r2SCAN shifted to the HSE06 gap predicts that AgS2 in Cc has a zero-frequency electronic refractive index of 2.56, a high-frequency dielectric constant of 6.57, a n(589 nm) of 2.79, a birefringence in the long-wavelength limit of 0.293, a birefringence Δn at 589 nm of 0.401 and a threshold energy for direct absorption of 1 per micrometer of 2.76 eV.